Ca3MgC6 [Pm] by DFT (PBEsol) (remark: doubtful: the cell and its end members may not have kept one structure) → energy of mixing ΔE_mix (reference states: Mg2C3 and Ca2C3, both in space group Pnnm) 12.53 meV per atom